First-principles data

r2SCAN ΔSCF gives B on Mg's site next to B on Mg's site in MgO (Fm-3m) (charge +2, atom: Mg with 6 O at 2.00 to 2.19 Å and 1 B at 2.41 Å, 2.4 Å from the defect) (remark: such values missed their lab check, which had only other elements; the frozen core may make Mg's shifts 10 to 20% too large) a core-level Mg 2p binding-energy shift (relative to the perfect crystal) of 0.93 eV, an initial-state part of the Mg 2p shift (relative to the perfect crystal) of 0.95 eV and a final-state (screening) part of the Mg 2p shift (relative to the perfect crystal) of -0.02 eV.
HSE06 ΔSCF on r2SCAN geometries predicts that zirconium on the hafnium site neighboring magnesium on the hafnium site (Zr(Hf)–Mg(Hf)) in monoclinic HfO2 (charge -2, atom: Mg with 7 O at 2.02 to 2.50 Å, part of the defect) (remark: such values missed their lab check, which had only other elements; the frozen core may make Mg's shifts 10 to 20% too large) has a core-level Mg 2p binding-energy shift (relative to Mg on Hf's site at charge -2) of 0.04 eV.